{"compound": "fluorite calcium fluoride", "system": "+4.5% shear strain between [001] and [110]", "method": "r2SCAN", "remark": "doubtful", "directional harmonic mean hole mass ⟨1/mh*⟩⁻¹ [mₑ]": 1.989}
{"compound": "chalcopyrite magnesium silicon nitride", "method": "revPBE", "remark": "doubtful: the differences between the cells may be largely numerical noise or rounding", "average electron effective mass [mₑ]": 0.43}